| Formula | Symmetry | Case | Method | Remark | log₁₀ solubility of H (H/host atomic ratio) at 100 °C | log₁₀ solubility of H (H/host atomic ratio) at 400 °C | log₁₀ solubility of H (H/host atomic ratio) at 800 °C |
|---|---|---|---|---|---|---|---|
| vanadium mononitride (VN) | P6̄m2 | H in an interstitial position, P_H₂ = 1 bar, solid solution only, compounds not considered | RPBE on rescaled r²SCAN geometries | not checked against measurements | -19.8 | -12.7 | -9.5 |
| titanium monocarbide (TiC) | Fm3̄m | H in an interstitial position, P_H₂ = 1 bar, solid solution only, compounds not considered | RPBE on rescaled r²SCAN geometries | not checked against measurements | -19.0 | -11.9 | -8.7 |